With r²SCAN+rVV10 with HSE06 band edges, we obtain for the As_Cd defect in greenockite (CdS) a ZPL energy for hole capture by the 0 charge state of 1.87 eV, a relaxation energy E_rel (hole capture, initial charge 0) of 0.92 eV, an average phonon energy ⟨ħω⟩ for hole trapping at a defect of charge 0 of 18 meV, a Huang–Rhys factor (lower bound) for hole capture in the 0 charge state of 51.2, a classical activation barrier to radiationless hole capture at a centre of charge 0 of 0.25 eV and an emission FWHM at 300 K for hole capture in charge state 0 of 0.52 eV.